Crystal; Symmetry; System; Method; Remark; Result
Sr3Fe2O5; Immm; at 4 GPa; r2SCAN+rVV10; -; magnetic moment 0.71 μB per atom
Mg7S2Se3Te2; R3m, #160; +2% biaxial strain in (0001), no Poisson relaxation; DFT-PBEsol; -; "lowest optical phonon at the zone centre (negative if imaginary) 24.21 cm⁻¹; mean electronic relative permittivity 4.936; long-wavelength refractive index (mean over directions) 2.222"
MAX-phase CGaTa2; -; under biaxial strain of -1.2% in the (0001) plane; DFT-r2SCAN; -; "density of states within about 0.2 eV of the Fermi level 0.342 states/eV per atom; energy relative to the unstrained cell 4.033 meV/atom; mean in-plane stress, positive in tension -3.975 GPa"
Ba2RuH6; Fm-3m; -; DFT-r2SCAN; without LO-TO splitting; highest zone-center phonon 1724 cm⁻¹
Cl6InKNa2; R-3, #148; -; DFT-r2SCAN; -; formation energy -1.84 eV per atom
CsNbO3 (cesium niobate); P4mm, #99; -; MACE-MPA-0 (machine-learned potential); -; "elastic constant C44 21.60 GPa; Poisson's ratio (Hill average) 0.346; longitudinal speed of sound in a polycrystal 4.202 km/s; transverse speed of sound in a polycrystal 2.041 km/s; elastic Debye temperature 254.7 K"
KNa2POS3; Cm; +4.5% biaxial strain in the (001) plane; DFT-r2SCAN; -; static dielectric constant 7.3
InSc7; Fm-3m, #225; -; DFT (LDA); -; formation energy -0.12 eV per atom